DFT results

Compound	Symmetry	Case	Method	Remark	Result
reaction SiH3CH3* → CH3* + SiH3* on Si-terminated PtSi(011) (axes b < a < c) precovered with 4.4 PF3 per nm²	-	1.58 nm² cell	rev-vdW-DF2	this method missed its lab check on clean surfaces' barriers; the layer rearranges into a lower form than its reference; counts from the reactant's rearranged layer; the search may have missed a lower arrangement of the layer	activation barrier from the adsorbed reactant 1.26 eV
bixbyite In<sub>2</sub>O<sub>3</sub>	Ia-3	substitutional Cd impurity at the In site (Cd<sub>In</sub>), charge +1, spin 1, on the In site with 6 O at a mean 2.19 Å, about C2 symmetry	PBEsol on HSE06 geometries	a lower, rearranged state exists	net spin on all the Cd atoms 0.11 electrons; net spin on all the In atoms -0.03 electrons; net spin on all the O atoms 1.92 electrons